Q: What does DFT-LDA give for C3Nb2SiTa2 (space group R3m, rhombohedral) ([0001] axis strained uniaxially by -0.75%)?
A: The average lateral strain is 0.230 %.

Q: What does GGA-PBEsol give for Mo4Si10V (space group I4/mmm, tetragonal) ([001] axis strained uniaxially by -1.6%)?
A: The average lateral strain is 0.307 %.

Q: What does GGA-PBEsol give for Au2CuSn3 (space group P-3m1, trigonal) ([1-100] axis strained uniaxially by +2%)?
A: The average lateral strain is -0.750 %.

Q: What does GGA-PBEsol give for alpha-quartz O2Si (space group P3_221, trigonal) ([11-20] axis strained uniaxially by +1%)?
A: The average lateral strain is -0.079 %.

Task: estimate the GGA-PBEsol result for As2CuIn3Se2 (space group P-4m2, tetragonal) ([110] axis strained uniaxially by +1.5%) (remark: doubtful).
Answer: average lateral strain -0.613 %

Task: estimate the GGA-PBEsol result for Sc2AlN3 (space group P-3m1) (+1.6% uniaxial strain along [0001]).
Answer: average lateral strain -0.255 %

Task: estimate the GGA-PBE result for O2Sn (space group I4/m, tetragonal) ([001] axis strained uniaxially by -0.8%).
Answer: average lateral strain 0.258 %

Task: estimate the GGA-PBEsol result for AuHf3Zn2 (space group P-3m1, trigonal) ([0001] axis strained uniaxially by +1%).
Answer: average lateral strain -0.318 %

Q: What does GGA-PBE give for C3HfTaV (space group P-3m1, trigonal) ([0001] axis strained uniaxially by -0.8%)?
A: The average lateral strain is 0.195 %.

Task: estimate the GGA-PBEsol result for HfZrN2 (space group P-6m2) (-1.5% uniaxial strain along [1-100]).
Answer: average lateral strain 0.338 %

Q: What does r²SCAN give for BaCaO6Ti2 (space group P4/mmm, tetragonal) ([110] axis strained uniaxially by +1.6%)?
A: The average lateral strain is -0.363 %.

Task: estimate the GGA-PBEsol result for Zn8Se7Te (space group R3m) (+1.5% uniaxial strain along [0001]).
Answer: average lateral strain -0.358 %

Q: What does GGA-PBE give for FeNiPt2 (space group P4/mmm, tetragonal) ([001] axis strained uniaxially by -1.2%)?
A: The average lateral strain is 0.400 %.

Task: estimate the DFT-LDA result for ZrTa3AlC5 (space group R3m) (-2.25% uniaxial strain along [0001]).
Answer: average lateral strain 0.519 %

Task: estimate the GGA-PBE result for Al4CuRu (space group I422, tetragonal) ([110] axis strained uniaxially by +0.5%).
Answer: average lateral strain -0.154 %

Task: estimate the GGA-PBEsol result for Ge3Si11 (space group R3m) (+0.5% uniaxial strain along [0001]).
Answer: average lateral strain -0.085 %

Task: estimate the GGA-PBEsol result for AsGaPd5 (space group P4/mmm, tetragonal) ([110] axis strained uniaxially by -0.5%).
Answer: average lateral strain 0.157 %

Task: estimate the PBE+D3(BJ) result for Tl2Al2SSe3 (space group P3m1) (-1.6% uniaxial strain along [1-100]).
Answer: average lateral strain 0.414 %

Q: What does GGA-PBE give for In2PAs (space group I-42d) (+1% uniaxial strain along [001])?
A: The average lateral strain is -0.347 %.

Task: estimate the GGA-PBEsol result for Al5BN6 (space group R3, rhombohedral) ([0001] axis strained uniaxially by +2.4%).
Answer: average lateral strain -0.452 %

Task: estimate the GGA-PBEsol result for monoclinic CdH2O2 ([100] axis strained uniaxially by +2%).
Answer: average lateral strain -0.733 %

Q: What does r²SCAN give for BaFe2O6Ti (space group R3, rhombohedral) ([0001] axis strained uniaxially by -1%)?
A: The average lateral strain is 0.236 %.

Q: What does GGA-PBE give for ordered Na0.8Li0.2Br (space group I4/mmm, tetragonal) ([001] axis strained uniaxially by +1%)?
A: The average lateral strain is -0.218 %.

Q: What does GGA-PBE give for CMoNTi (space group P3m1, trigonal) ([0001] axis strained uniaxially by -1%)?
A: The average lateral strain is 0.384 %.